First-principles data

Calculations on an O atom (neighbours Ga at 1.91 Å (which has 4 O), Ga at 1.91 Å (4 O), Zn at 2.08 Å (4 O), In at 2.31 Å (5 O)) in a-In–Ga–Zn–O with cation ratio In:Ga:Zn = 1:1:4 (defect-free quenched configuration #2, spectral broadening 1 eV, measured ZnO peak used as the energy calibration standard) with LAK with a full core hole on r²SCAN geometries (remark: such values missed their lab check; a learned potential made the glass) yield an onset of the O K-edge absorption (where the cross-section reaches 0.25 Mb) of 532.85 eV, a centroid of the O K-edge absorption (over 528 to 548 eV) of 538.40 eV and a peak energy of the O K-edge absorption (the only peak) of 535.7 eV.
With r2SCAN meta-GGA, we obtain for an O atom (bonded to 3 Ga; 2.18 Å from the defect) at an O vacancy holding two H (charge 0; as two H on metals; the missing O was bonded to 3 Ga; nearest metals Ga at 2.0 Å, Ga at 2.0 Å, Ga at 2.5 Å, Ga at 3.2 Å and Ga at 3.6 Å) in a-InGaO (In:Ga = 1:5) (remark: not checked against measurements; a learned potential made the glass; with the core hole its sign may differ) an initial-state O 1s binding-energy shift (relative to its element's mean in the defect-free film) of 0.55 eV and an initial-state O 1s binding-energy shift (relative to the same atom without the defect) of -0.04 eV.
With rev-vdW-DF2, we obtain for Ir(hfac)(CO) adsorbed on Ir(211) (hfac: hexafluoroacetylacetonate) (remark: this method missed its lab check) a formation energy (against Ir(s), CH4(g), H2O(g), HF(g) and H2(g)) of 8.90 eV.
With DD-RSH-CAM, we obtain for the La_Ge defect in ordered GeSe0.75S0.25 (P-1) (at the 2i position of the ordered alloy, a site surrounded by 1 S and 2 Se atoms at 2.53 Å on average) a distance from the La atom to its nearest neighbour, S (charge +1) of 2.93 Å and a displacement of the La atom from the lattice site (charge +1) of 0.64 Å.